According to BEEF-vdW, Sc2ZrTiCo4 (P4/mmm) (+3.6% biaxial strain in the (100) plane, other dimensions held) has a DOS within ~0.2 eV of E_F of 0.489 states/eV per atom, a spin polarisation near the Fermi level of 57.39 % and a maximum local spin moment of 1.008 μB. At the WC level, Ta5Rh4Co (P4/mmm) shows a DOS within ~0.2 eV of E_F of 0.805 states/eV per atom. According to PBEsol+D3(BJ), BaAuSn3 (I4mm) has a calculated bandgap energy of 0.00 eV. At the HSE06 level, Sr2LaInTe4 (P2/m) shows a calculated E_g^dir of 1.090 eV. According to PBEsol, CoCu5 (C2/m) has a net magnetization of 0.22 μB/atom. According to PBEsol, Sr3HfZrO7 (I4mm) (on the lattice of Sr3HfTiO7) has a calculated bandgap energy of 3.39 eV. At the PET-OMAD-S (machine-learned potential) level, Cu2Sn2Te3 (P21/c) (at 4 GPa) shows a cell volume per atom of 22.3 Å^3/atom. At the SCAN+rVV10 level, Ba5Al6 (P-6m2) shows a cell volume per atom of 32.0 Å^3/atom. At the PET-MAD-S 1.6 (machine-learned potential) level, Mo4GaSiC2 (P-6m2) shows a C44 of 112.2 GPa, a Poisson's ratio from the Hill-averaged bulk and shear moduli of 0.321, a polycrystalline longitudinal sound velocity of 6.045 km/s, a shear sound speed (polycrystalline) of 3.105 km/s and an elastic Debye temperature θ_D of 439.5 K. According to PBEsol, CsCl-type CoSi (Pm-3m) (-0.5% uniaxial strain along [111]) has a DOS within ~0.2 eV of E_F of 0.900 states/eV per atom, a mean Fermi velocity ⟨v_F⟩ of 2.448 10⁵ m/s, a spin polarisation near the Fermi level of -54.13 %, a maximum local spin moment of 0.470 μB, an E_strain of 0.190 meV atom⁻¹ and an applied uniaxial stress (σ > 0 for tension) of -1.073 GPa. At the PBEsol+DMFT level, LuCu2O4 (I4_1/a) (-1% uniaxial strain along [001]) shows a largest screened d-shell local moment in the paramagnetic phase of 0.328 μB, a highest instantaneous on-site magnetic moment of the d electrons of 0.862 μB and a quasiparticle mass enhancement of 2.097. At the HSE06 level, SbBSe (R-3m) (remark: doubtful: it includes the strain energy of another functional's geometry) shows a heat of formation of 0.53 eV/atom.